DFT results

r²SCAN predicts that the neutral $\mathrm{H_{i}}$ defect in AuCu$_{5}$Sn$_{4}$ intermetallic in P1 (supercell size: 30 atoms) has an average DOS within approximately ±0.4 eV of the Fermi level of 0.291 states/eV per atom. HISS predicts that CoPd$_{2}$Cu$_{3}$Sn$_{2}$ intermetallic in Pmmm has an average DOS within approximately ±0.4 eV of the Fermi level of 0.325 states/eV per atom. GGA-PBEsol gives SnSi$_{3}$ (tin silicide) in P3m1 an average DOS within approximately ±0.4 eV of the Fermi level of 0.135 states/eV per atom. GGA-PBEsol predicts that Pd$_{3}$PtNi$_{4}$Ge$_{2}$Ti$_{2}$ in I4mm (remark: doubtful: the average over energy may be far from the value at the Fermi level itself, and can even change the other way) has an average DOS within approximately ±0.4 eV of the Fermi level of 0.510 states/eV per atom. r2SCAN+SOC predicts that Al substituting for W in HfWSi in Pnma (1 in 8) has an average DOS within approximately ±0.4 eV of the Fermi level of 0.350 states/eV per atom. r2SCAN+SOC predicts that PtAu$_{8}$Ag$_{6}$ intermetallic in R$\bar{3}$ has an average DOS within approximately ±0.4 eV of the Fermi level of 0.271 states/eV per atom. vdW-DF-C09 predicts that the neutral $\mathrm{Zr_{Pd}}$ defect in ZrIrPdAl intermetallic in F$\bar{4}$3m (supercell size: 32 atoms) has an average DOS within approximately ±0.4 eV of the Fermi level of 0.607 states/eV per atom. optB88-vdW predicts that NbMo$_{6}$ intermetallic in R$\bar{3}$ has an average DOS within approximately ±0.4 eV of the Fermi level of 0.596 states/eV per atom. r2SCAN+SOC predicts that the $\mathrm{Ag_{Zn}}$ defect in ZnInGa$_{3}$ intermetallic in P1 (on 1 of 5 sublattice sites) has an average DOS within approximately ±0.4 eV of the Fermi level of 0.322 states/eV per atom. SG4 gives monoclinic Nb$_{6}$C$_{5}$ an average DOS within approximately ±0.4 eV of the Fermi level of 0.352 states/eV per atom. r2SCAN+SOC gives a neutral Y vacancy (11-fold site) in Y6ZnTe2 in P-62m (27-atom cell) an average DOS within approximately ±0.4 eV of the Fermi level of 1.015 states/eV per atom. r2SCAN+SOC gives the $\mathrm{Ti_{Sc}}$ defect in Sc$_{2}$NiAl$_{8}$ intermetallic in P4/mmm (on 1 of 8 sublattice sites) an average DOS within approximately ±0.4 eV of the Fermi level of 0.312 states/eV per atom. GGA-PBEsol gives Bi incorporated on the Al sublattice (site 2 of 2) in D022 titanium trialuminide (1 out of 27) an average DOS within approximately ±0.4 eV of the Fermi level of 0.399 states/eV per atom. GGA-PBEsol gives Ru substituting for Fe in MnFeSi2 in P4/mmm (1 in 8) an average DOS within approximately ±0.4 eV of the Fermi level of 0.716 states/eV per atom. GGA-PBEsol predicts that SnY$_{4}$SiS$_{2}$ in I$\bar{4}$m2 has an average DOS within approximately ±0.4 eV of the Fermi level of 0.294 states/eV per atom, a Voigt–Reuss–Hill shear modulus of 45.78 GPa, a Hill Young's modulus E$_{H}$ of 114.6 GPa, an ω$_{max}$(Γ) of the simulation cell of 289.5 cm-1, a ΔE$_{mix}$ vs. I41/amd Y$_{2}$SiS and I41/amd Y$_{2}$SnS of 18.41 meV per atom and a Poisson's ratio (Voigt–Reuss–Hill average) of 0.252. r²SCAN gives the $\mathrm{Au_{Cu}}$ defect in CaMgCu intermetallic in P4/nmm (doped with 12.5% gold) an average DOS within approximately ±0.4 eV of the Fermi level of 0.536 states/eV per atom. OFR2 predicts that a neutral La vacancy (5-fold site) in La8As3P3N in R-3m (30-atom cell) has an average DOS within approximately ±0.4 eV of the Fermi level of 0.433 states/eV per atom. r²SCAN predicts that the $\mathrm{Pd_{Cu}}$ defect in TaRhCu$_{4}$ intermetallic in F$\bar{4}$3m (doped with 3.12% palladium) has an average DOS within approximately ±0.4 eV of the Fermi level of 0.394 states/eV per atom. r²SCAN predicts that La$_{2}$Rh$_{3}$Al intermetallic in R$\bar{3}$m has an average DOS within approximately ±0.4 eV of the Fermi level of 0.410 states/eV per atom. HISS predicts that a neutral Cu interstitial in In8N5P3 in Pm (32-atom cell) has an average DOS within approximately ±0.4 eV of the Fermi level of 0.063 states/eV per atom. r²SCAN gives the neutral $\mathrm{V_{Zn}}$ defect (next to 2 Rh and 8 Zn) in LaRhZn$_{11}$ intermetallic in P$\bar{1}$ (supercell size: 26 atoms) an average DOS within approximately ±0.4 eV of the Fermi level of 0.400 states/eV per atom. r2SCAN+rVV10+SOC gives the $\mathrm{Hf_{Al}}$ defect in CsCl-type nickel monoaluminide (doped with 12.5% hafnium) an average DOS within approximately ±0.4 eV of the Fermi level of 0.471 states/eV per atom. TASK gives Cs$_{2}$ZnF$_{5}$ (cesium zinc fluoride) in P4/mmm an average DOS within approximately ±0.4 eV of the Fermi level of 0.502 states/eV per atom. GGA-PBEsol gives Li substituting for Ga (site 2 of 3) in Ba2PtPd3Ga4 in C222 (1 in 12) an average DOS within approximately ±0.4 eV of the Fermi level of 0.523 states/eV per atom. GGA-PBEsol gives O substituting for N (next to 1 B) in La2YNi2B2N3 in I4/mmm (1 in 15) an average DOS within approximately ±0.4 eV of the Fermi level of 0.406 states/eV per atom. SCAN+rVV10 predicts that MgZr$_{5}$In$_{6}$ intermetallic in P$\bar{1}$ has an average DOS within approximately ±0.4 eV of the Fermi level of 0.535 states/eV per atom. LDA predicts that Y$_{6}$PdIn$_{2}$ intermetallic in P$\bar{6}$2m has an average DOS within approximately ±0.4 eV of the Fermi level of 1.431 states/eV per atom. N12 predicts that the neutral $\mathrm{V_{Ge}}$ defect (site 1 of 3) in Pd$_{4}$PtNiGe$_{3}$ (palladium platinum nickel germanide) in P1 (supercell size: 27 atoms) has an average DOS within approximately ±0.4 eV of the Fermi level of 0.399 states/eV per atom. LDA predicts that Heusler AlPd$_{2}$Sc in Fm$\bar{3}$m has an average DOS within approximately ±0.4 eV of the Fermi level of 0.525 states/eV per atom. r²SCAN predicts that a (11$\bar{2}$0) slab of CuZnAs (copper zinc arsenide) in P6$_{3}$mc (6.2 Å slab) has an average DOS within approximately ±0.4 eV of the Fermi level of 0.158 states/eV per atom. GGA-PBEsol predicts that MnNi$_{2}$Zn intermetallic in Fm$\bar{3}$m has an average DOS within approximately ±0.4 eV of the Fermi level of 0.616 states/eV per atom, a spin polarization P close to the Fermi level of -22.02 % and a maximum local spin moment of 3.253 μB. HSE predicts that the $\mathrm{Ir_{Al}}$ defect in NiAs-type aluminum phosphide (doped with 6.25% iridium) has an average DOS within approximately ±0.4 eV of the Fermi level of 0.086 states/eV per atom.